Calculated properties

Within r2SCAN+rVV10, monoclinic SrB₂O₃(OH)₂ (P2₁) (treated as non-magnetic) is found to have an energy of formation of -2.38 eV per atom.
tetragonal lithium calcium gold silicide LiCa₄AuSi₂ (I4/mcm) was studied in r²SCAN, where its energy of formation equals -0.51 eV per atom.
Within r²SCAN, Sr2Ga3Si4 (C2/m) is found to have an energy of formation of -0.32 eV per atom.
Within r2SCAN+U, cubic radium iron oxide Ra₃Fe₄O₉ (Im3̄) is found to have an energy of formation of -2.13 eV per atom.
cubic cobalt rhodium oxide CoRh₂O₄ (Fd3̄m) was studied in r2SCAN+U, where its energy of formation equals -1.11 eV per atom.
Within r²SCAN, orthorhombic cadmium beryllium oxide Cd₄BeO₅ (Cmc2₁) is found to have an energy of formation of -1.52 eV per atom.
tetragonal Nb₂FeCo intermetallic (P4/nmm) was studied in r²SCAN, where its energy of formation equals 0.13 eV per atom.
tetragonal AgInPo₂ (I4̄2d) was studied in r2SCAN+rVV10, where its energy of formation equals -0.13 eV per atom.
Within r²SCAN, orthorhombic titanium chromium germanide TiCrGe (Pnma) is found to have an energy of formation of -0.44 eV per atom.
Within r²SCAN, orthorhombic Ba₃CS (Pnma) is found to have an energy of formation of -0.56 eV per atom.
BaMo2O6 (P-1) (no spin) was studied in r²SCAN, where its energy of formation equals -2.50 eV per atom.
rhombohedral Tl₂Sb₂Te (R3̄m) was studied in r2SCAN+rVV10, where its energy of formation equals -0.16 eV per atom.